{"compound": "monoclinic InGaZnO₄", "space_group": "P2/m, #10", "system": "vacancy-H pair (V_Ga–Hᵢ), Ga and Zn ordered in rows, charge -1, spin 1/2, about C1 symmetry, nucleus: Ga with 5 O at 1.89 to 2.15 Å, 3.86 Å from the atom with the most spin", "method": "DD-PBE0 on HSE06 geometries", "remark": "this charge is never the stable one", "quadrupole coupling eQVzz/h of ⁶⁹Ga [MHz]": 6.73, "net spin on the atom (in its Voronoi cell) [electrons]": 0.001}
{"compound": "4H-SiC", "system": "F-vacancy pair (F_C–V_C), 4H polytype, charge +2, spin 1/2, on the quasi-cubic site of C and the quasi-cubic site of C, about C1 symmetry, nucleus: C with 4 Si at 1.87 to 1.89 Å, 1.87 Å from the atom with the most spin", "method": "r2SCAN on HSE06 geometries", "remark": "in a test radical the isotropic part was over 25% off the all-electron value", "isotropic ¹³C hyperfine coupling a [MHz]": 30.9, "axial ¹³C hyperfine coupling b (A∥ = a + 2b) [MHz]": 5.63}
{"compound": "an intermediate of the gas-phase ligand exchange AlF3 + AlCl3 → AlClF2 + AlCl2F", "system": "singlet, with both the old and the new bonds", "method": "r2SCAN-D4//ωB97X-D3(BJ)", "remark": "not checked against measurements", "enthalpy at 298 K relative to the separated reactants [kJ/mol]": -175.2}
{"compound": "α-quartz SiO₂", "space_group": "P3₂21, #154", "system": "F interstitial (Fᵢ), charge +1, atom: O with 1 F at 1.47 Å and 2 Si at 1.79 Å, 1.5 Å from the defect", "method": "r2SCAN meta-GGA", "remark": "metastable, as the same atoms form a lower defect; a lower, rearranged state exists", "Bader charge of O (ground state) [e]": -0.81}
{"compound": "Pca2₁ HfO₂ with 6.25% Y on cation sites and 3.12% F on anion sites", "system": "stress-free cell, one SQS of composition Hf₃₀Y₂O₆₂F₂, uniform +P to -P reversal, polar ↔ spacer layers", "method": "r2SCAN meta-GGA", "remark": "not checked against measurements", "energy of the reversed state relative to the start, with the dopants left in place [meV per formula unit]": 35.2, "spontaneous polarization (half the charge switched along c) [μC/cm²]": 49.1}
{"compound": "pristine Ru(0001)", "system": "reaction Ru(EtCp)2 → C14H17Ru* + H* (by C-H scission; Ru(EtCp)2 = bis(ethylcyclopentadienyl)ruthenium) at a full inhibitor layer of ethanethiol (bound by EtSH → C2H5S* + ½ H2; 6.3 per nm²), less one molecule per cell,, 1.57 nm² periodic slab, gas held at 10 Pa", "method": "transition-state theory on rev-vdW-DF2//r2SCAN+rVV10", "remark": "not checked against measurements; an unconfirmed saddle; assumes that the H is carried off; with estimated vibrations", "log10 of the net rate per site in s⁻¹, ignoring competing reactions (150 °C)": -7.1, "log10 of the net rate per site in s⁻¹, ignoring competing reactions (250 °C)": -6.0, "log10 of the net rate per site in s⁻¹, ignoring competing reactions (350 °C)": -5.3}
{"compound": "amorphous phase of In-Ga-Zn-O with 2:1:2 cation stoichiometry", "system": "O atom (neighbours Zn at 1.92 Å (which has 4 O), Zn at 1.94 Å (4 O), In at 2.01 Å (4 O); 3.12 Å from the defect) at an O vacancy (charge +2; the missing O was bonded to 3 In; nearest metals In at 2.5 Å, In at 2.5 Å, In at 2.5 Å, In at 3.3 Å and Zn at 3.4 Å), 1 eV broadening applied, energy calibrant: measured ZnO peak", "method": "LAK with a full core hole on r2SCAN geometries", "remark": "such values missed their lab check; a learned potential made the glass; includes a lasting rearrangement of the glass", "onset of the O K-edge absorption (where the cross-section reaches 0.25 Mb) [eV]": 529.94, "centroid of the O K-edge absorption (over 528 to 548 eV) [eV]": 538.16, "peak energy of the O K-edge absorption (1st of 3 peaks) [eV]": 530.3, "peak energy of the O K-edge absorption (2nd of 3 peaks) [eV]": 536.0, "peak energy of the O K-edge absorption (3rd of 3 peaks) [eV]": 542.6}
{"compound": "a-Si₃N₄ surface bearing 4.3 NH₂ groups and 4.3 NH groups per nm²", "system": "reaction N-H* + Si2Cl6 → N-Si(SiCl3)Cl2* + HCl, 1.16 nm² periodic slab, gas held at 10 Pa", "method": "transition-state theory on r2SCAN+rVV10", "remark": "this method missed its lab check on sticking probabilities; includes a surface proton's move; its edge-sharing tetrahedra may be unusually reactive; one patch of a glass that a learned potential made; the slab has a lower form", "Arrhenius activation energy of the reaction from the adsorbed state (250 °C) [eV]": 0.63, "log10 of the prefactor of the reaction from the adsorbed state in s⁻¹ (250 °C)": 12.5, "log10 of the rate constant of the reaction from the adsorbed state in s⁻¹ (250 °C)": 6.5}
{"compound": "fragmentation of gaseous RuF₃(NH₂) into RuF₃ and NH₂⁻ upon electron capture", "method": "r2SCAN-D4//ωB97X-D3(BJ)", "remark": "not checked against measurements; a ground state's spin is unsure", "thermochemical threshold energy at 0 K [eV]": 2.21}
{"compound": "a-HfO₂ slab with 6.7 surface OH per nm²", "system": "reaction Hf(NMe2)4 → HfC8H24N4(H)* (in which the surface's O-H bond parts, with what it took from the surface in brackets; Hf(NMe2)4 = tetrakis(dimethylamido)hafnium) at a full inhibitor layer of ethanethiol (bound by EtSH + OH* → C2H5S* + H2O; 3.3 per nm²), less one molecule per cell,, lateral cell area: 1.19 nm²", "method": "r2SCAN+rVV10", "remark": "not checked against measurements; one patch of a glass that a learned potential made", "reaction energy (from the separated reactants to the adsorbed products) [eV]": -1.94}
{"compound": "Lu-doped wurtzite AlN with Lu on 33.3% of cation sites", "system": "no applied stress, one SQS realization with cell contents Al₃₂Lu₁₆N₄₈, uniformly poled (one domain)", "method": "r2SCAN+rVV10", "remark": "not checked against measurements", "elastic constant C11 [GPa]": 284, "elastic constant C12 [GPa]": 139, "elastic constant C13 [GPa]": 128, "elastic constant C33 [GPa]": 228, "elastic constant C44 [GPa]": 89}
{"compound": "Y-doped 180° (010) domain wall (Y on the Hf site) in the polar orthorhombic Pca2_1 phase of Hf₀.₅Zr₀.₅O₂", "system": "with the tetragonal pattern kept and the polar layers in register, cations ordered in planes that alternate along c, at +1% biaxial strain across the polar axis, charge -1, defect at (0, 0, 0) of the non-polar parent's cell, one defect per 53 Å² of wall", "method": "r2SCAN+rVV10", "shortest bond of Y (at its best place at the wall) [Å]": 2.17, "Bader charge of Y (at its best place at the wall) [e]": 2.25, "shortest bond of Y (in its preferred domain) [Å]": 2.17, "Bader charge of Y (in its preferred domain) [e]": 2.25}
{"compound": "pseudomorphic Fe on monolayer h-BN", "method": "rev-vdW-DF2", "remark": "the same calculation in r2SCAN+rVV10 missed its lab check on wetting", "energy per atom to add monolayer 1 from the unstrained bulk metal (negative if it wets) [eV]": 1.58, "energy per atom to add monolayer 2 from the unstrained bulk metal [eV]": 0.03, "energy per atom to add monolayer 3 from the unstrained bulk metal [eV]": 0.14, "change in surface energy from the first monolayer, against the bulk metal [J/m²]": 4.65, "binding energy per atom of the first monolayer against free atoms (positive if bound) [eV]": 3.45}
{"compound": "polar Pca2₁ phase of Hf₀.₅Zr₀.₅O₂ with 6.25 cat.% Ce", "system": "no applied stress, one quasirandom Hf₁₅Zr₁₅Ce₂O₆₄ supercell, single-domain homogeneous reversal by way of the T phase (P4_2/nmc)", "method": "r2SCAN+rVV10", "volume per cation site (at the transition state) [Å³]": 33.99, "calculated band gap (at the transition state) [eV]": 2.62}
{"compound": "amorphous Al2O3 with 7.2 OH per nm²", "system": "reaction C2H5* + H2 → C2H6 + H* at a full inhibitor layer of iodoethane (bound by EtI + H* → C2H5* + HI; 4.5 per nm²), 1.11 nm² cell, gas at 10 Pa", "method": "transition-state theory on HSE06-D3(BJ)//r2SCAN+rVV10", "remark": "r2SCAN+rVV10 missed its lab check on layers' densities and losses; one patch of a glass that a learned potential made; the slab has a lower form; with estimated vibrations", "log10 of the net rate per site in s⁻¹, ignoring competing reactions (150 °C)": -42.6, "log10 of the net rate per site in s⁻¹, ignoring competing reactions (250 °C)": -34.1, "log10 of the net rate per site in s⁻¹, ignoring competing reactions (350 °C)": -28.3, "log10 of the net rate per site in s⁻¹, ignoring competing reactions (450 °C)": -24.2}
{"compound": "Bi adatom on free-standing monolayer GaS", "method": "HSE06 hybrid DFT", "remark": "such values missed their lab check", "transition level above valence band (+1/0) [eV]": 1.30, "transition level below conduction band (+1/0) [eV]": 1.93, "transition level relative to the vacuum level (+1/0) [eV]": -5.47}
{"compound": "elementary step Al(CH₃CH(CH₂)CH₃)F* → F* + Al(CH₃CH(CH₂)CH₃)* on the Al/Co termination of CoAl(110)", "method": "rev-vdW-DF2", "remark": "this method missed its lab check", "activation barrier from the adsorbed reactant [eV]": 0.61}
{"compound": "diamond cubic Si", "space_group": "Fd3̄m, #227", "system": "N interstitial (Nᵢ), charge 0, spin 1/2, about Cs symmetry, nucleus: Si with 4 Si at 2.33 to 2.36 Å, 3.72 Å from the atom with the most spin, mean of 2 alike", "method": "HSE06 hybrid DFT", "remark": "the isotropic part lacks core polarization", "principal ²⁹Si hyperfine value (smallest in size) [MHz]": -20.8, "principal ²⁹Si hyperfine value (middle in size) [MHz]": -21.7, "principal ²⁹Si hyperfine value (largest in size) [MHz]": -31.3}
{"compound": "gaseous V(OH)4⁻", "system": "triplet, anion of: tetrahydroxovanadium", "method": "ωB97M-V//ωB97X-D3(BJ)", "remark": "the singlet is spin-contaminated, so the true gap is probably about twice this", "electronic energy of the singlet relative to the triplet [eV]": 0.53}
{"compound": "cubic In₂O₃", "system": "W interstitial (Wᵢ), at the chemical-potential limit giving the lowest formation energy, Δμ(W) = -0.2 eV (elemental reference)", "method": "r2SCAN with HSE06 band edges", "remark": "a lower state may be missing; an unsure finite-size correction; not checked against measurements", "formation energy with Fermi level at valence band top (charge +5) [eV]": -7.11, "formation energy with Fermi level at valence band top (charge +4) [eV]": -5.55, "formation energy with Fermi level at valence band top (charge +3) [eV]": -3.13}
{"compound": "gas-phase reaction NiI2 → NiI + I", "method": "a collision-limit estimate on PBE0-D3(BJ) with Lindemann falloff", "remark": "not checked against measurements; spin-orbit coupling is treated only roughly", "log10 of an upper bound on the rate constant in s⁻¹ (300 °C, in 100 Pa of N2)": -11.0}
{"compound": "adlayer of Cp on Si-terminated tetragonal MoSi2(112)", "system": "simulation cell of 1.65 nm² in the surface plane", "method": "optB88-vdW//rev-vdW-DF2", "remark": "not checked against measurements", "mean formation energy per adsorbate (0.6 per nm², against CH4(g) and H2(g)) [eV]": 4.98, "mean formation energy per adsorbate (1.2 per nm², against CH4(g) and H2(g)) [eV]": 4.97, "mean formation energy per adsorbate (1.8 per nm², against CH4(g) and H2(g)) [eV]": 5.05, "mean formation energy per adsorbate (2.4 per nm², against CH4(g) and H2(g)) [eV]": 5.06, "mean formation energy per adsorbate (3.0 per nm², against CH4(g) and H2(g)) [eV]": 5.04, "mean formation energy per adsorbate (3.6 per nm², against CH4(g) and H2(g)) [eV]": 5.07}
{"compound": "gas-phase dissociative ionization e⁻ + Cu(NMe2)2 → Cu(NMe2)⁺ + NMe2 + 2 e⁻", "method": "ωB97M-V//ωB97X-D3(BJ)", "remark": "not checked against measurements; a structure keeps a stray imaginary mode", "thermochemical threshold energy at 0 K [eV]": 9.13}
{"compound": "Ge", "space_group": "Fd-3m", "system": "in tension along [100], other stresses relaxed", "method": "RPBE", "remark": "the same calculation in r2SCAN missed its lab check", "ideal tensile strength (first peak of the true stress) [GPa]": 13.4}
{"compound": "three-coordinated Si dangling-bond site (all three neighbours O) near the interface of SiO₂ on a Si(001) substrate, interface model 2", "system": "2.6 Å into the amorphous SiO2 from interface 1, total charge 0, reaction: Si• + H2O → Si-OH + H", "method": "RPBE", "remark": "one path at one site in one model; not checked against measurements", "forward barrier [eV]": 1.07, "reverse barrier [eV]": 1.11, "reaction energy (final less initial state) [eV]": -0.05}
{"compound": "polar orthorhombic (Pca21) HfO2 with La on 6.25% of the cation sites and F on 3.12% of the anion sites", "system": "stress-free, one quasi-random Hf30La2O62F2 cell, single domain, axis 1 the long one and 3 along the polarization as counted from fluorite", "method": "r2SCAN meta-GGA", "remark": "not checked against measurements", "piezoelectric constant e33 [C/m²]": -1.34, "piezoelectric constant e31 [C/m²]": -2.01, "piezoelectric constant e32 [C/m²]": -1.34, "piezoelectric constant e15 [C/m²]": -0.34, "piezoelectric constant e24 [C/m²]": 0.66}
{"compound": "reaction Ir(acac)3* → Ir(CH3C(O)CC(CH3)O)(acac)2* + H* on Ir(111) precovered with 5.0 O per nm²", "system": "1.61 nm² cell, acac: acetylacetonate", "method": "r2SCAN+rVV10//rev-vdW-DF2", "remark": "the same calculation in rev-vdW-DF2 missed its lab check on clean surfaces' barriers", "activation barrier from the adsorbed reactant [eV]": 0.54, "energy of the transition state less that on the clean surface, both relative to the gas [eV]": 0.61}
{"compound": "V–Te pair (neutral atoms, isolated)", "system": "spin treatment: unrestricted, state: lowest found", "method": "scalar-relativistic r2SCAN", "expectation value of S² (1.3 Å apart)": 8.77, "expectation value of S² (1.4 Å apart)": 8.79, "expectation value of S² (1.5 Å apart)": 3.81, "expectation value of S² (1.6 Å apart)": 3.82, "expectation value of S² (1.8 Å apart)": 3.84, "expectation value of S² (2 Å apart)": 3.90}
{"compound": "first TS of Si-N bond scission by the HF₂⁻ ion in aqueous solution (Si(NH₂)₂(OH)-NH₂ cluster model of silicon nitride)", "system": "3 further explicit waters, etchant at 1 mol/L, associative path; at this point: Si-F forms", "method": "ωB97M-V/SMD//B3LYP-D4", "Si-N Wiberg bond order (bond to the leaving group)": 0.87, "intrinsic atomic orbital charge on the central Si [e]": 1.81, "intrinsic atomic orbital charge on the leaving N [e]": -1.04, "Si-F Wiberg bond order (forming bond)": 0.14}
{"compound": "gas-phase dissociative ionization e⁻ + Nb(NtBu)F3 → NbF3 + NtBu⁺ (rearranged) + 2 e⁻", "method": "B2GP-PLYP-D3(BJ)//ωB97X-D3(BJ)", "remark": "not checked against measurements; a ground state's spin is unsure", "thermochemical threshold energy at 0 K [eV]": 12.02}
{"compound": "Mn at the Σ7(111) twist GB in fcc Cu", "system": "solute concentration at the boundary of 1 atom/1.16 nm²", "method": "r2SCAN meta-GGA", "remark": "not checked against measurements", "free-surface segregation energy from a substitutional site in bulk Cu (negative if bound) (solute at its most stable site on either fracture surface) [eV]": -0.13}
{"compound": "Mo(PhEt)2 adsorbed on Mo(110) precovered with 9.1 H per nm²", "system": "1.75 nm² cell, PhEt: ethylbenzene", "method": "optB88-vdW//rev-vdW-DF2", "remark": "the same calculation in rev-vdW-DF2 missed its lab check on clean surfaces", "adsorption energy (negative if bound) [eV]": -1.82, "change in adsorption energy from the clean surface (positive if weaker) [eV]": 0.28}